DFT results

HSE06 predicts that AlCoCu [P2_1/m] has a theoretical band gap of 0.0 eV.

r2SCAN gives a (001)-oriented surface of TaW2 [C2/m] (d_slab = 18.2 Å) a theoretical band gap of 0.0 eV.

HSE06 gives CsKSiF2Br2Cl2 [F222] a theoretical band gap of 5.2 eV.

HSE12s gives a (100)-oriented surface of BaGa2Ge2 [I4/mmm] (d_slab = 13.4 Å) a theoretical band gap of 0.0 eV.